DFT results

[r2SCAN+DMFT at 600 K with a fixed double counting] Hf2NbMn3 [Amm2]: relative change in ρ at one-tenth of the assumed scattering rate = 28 %, paramagnetic DMFT electronic thermal conductivity at 600 K = 12.7 W/mK
[r2SCAN+DMFT at 600 K with a fixed double counting] LuMn2 [Cmcm, No. 63]: relative change in ρ at one-tenth of the assumed scattering rate = 3 %, DMFT-calculated S²/ρ in the PM phase at 600 K = 0.4 μW/(cm K²), paramagnetic DMFT electronic thermal conductivity at 600 K = 9.9 W/mK
[r2SCAN+DMFT at 600 K with a fixed double counting] Mn3CoSi [P2_13, No. 198]: relative change in ρ at one-tenth of the assumed scattering rate = 1 %, DMFT-calculated S²/ρ in the PM phase at 600 K = 0.0 μW/(cm K²), paramagnetic DMFT electronic thermal conductivity at 600 K = 9.4 W/mK
[r2SCAN+DMFT at 600 K with a fixed double counting] FeCo5Al4 [P4/mmm, No. 123]: relative change in ρ at one-tenth of the assumed scattering rate = 43 %, DMFT-calculated S²/ρ in the PM phase at 600 K = 1.5 μW/(cm K²), paramagnetic DMFT electronic thermal conductivity at 600 K = 13.2 W/mK
[r2SCAN+DMFT at 600 K with a fixed double counting] Mn3Al2B2 [Cmmm]: relative change in ρ at one-tenth of the assumed scattering rate = 21 %, paramagnetic DMFT electronic thermal conductivity at 600 K = 8.4 W/mK
[r2SCAN+DMFT at 600 K with a fixed double counting] RbMn2Se4 [P2/m, No. 10]: relative change in ρ at one-tenth of the assumed scattering rate = 7 %, DMFT-calculated S²/ρ in the PM phase at 600 K = 3.8 μW/(cm K²), paramagnetic DMFT electronic thermal conductivity at 600 K = 2.2 W/mK
[r2SCAN+DMFT at 600 K with a fixed double counting] Fe3Co4Si [I4/mmm]: relative change in ρ at one-tenth of the assumed scattering rate = 7 %, DMFT-calculated S²/ρ in the PM phase at 600 K = 2.9 μW/(cm K²), paramagnetic DMFT electronic thermal conductivity at 600 K = 10.9 W/mK
[r2SCAN+DMFT at 600 K with a fixed double counting] Fe8Ga [I4/mmm, No. 139]: relative change in ρ at one-tenth of the assumed scattering rate = 5 %, DMFT-calculated S²/ρ in the PM phase at 600 K = 0.4 μW/(cm K²), κ_e (DMFT, 600 K) = 13.6 W/mK
[r2SCAN+DMFT at 600 K with a fixed double counting] Mn2Fe3 [C2/c, No. 15]: relative change in ρ at one-tenth of the assumed scattering rate = 4 %, DMFT-calculated S²/ρ in the PM phase at 600 K = 0.0 μW/(cm K²), paramagnetic DMFT electronic thermal conductivity at 600 K = 14.2 W/mK
[r2SCAN+DMFT at 600 K] Ru3IrO8 [Immm, No. 71]: relative change in ρ at one-tenth of the assumed scattering rate = 77 %
[r2SCAN+DMFT at 600 K with a fixed double counting] Ni2In-type MnNiGa: relative change in ρ at one-tenth of the assumed scattering rate = 8 %, DMFT-calculated S²/ρ in the PM phase at 600 K = 3.4 μW/(cm K²), paramagnetic DMFT electronic thermal conductivity at 600 K = 10.1 W/mK
[r2SCAN+DMFT at 600 K with J = 0.6 eV and a fixed double counting] full-Heusler Co2MnSi, j: 0.6, double counting: fixed, bands: r2scan, kelvin: 600: relative change in ρ at one-tenth of the assumed scattering rate = 24 %, DMFT-calculated S²/ρ in the PM phase at 600 K = 3.2 μW/(cm K²), paramagnetic DMFT electronic thermal conductivity at 600 K = 9.3 W/mK
[r2SCAN+DMFT at 600 K with a fixed double counting] Fe3Ni13 [Im-3m, No. 229]: relative change in ρ at one-tenth of the assumed scattering rate = 23 %, paramagnetic DMFT electronic thermal conductivity at 600 K = 22.4 W/mK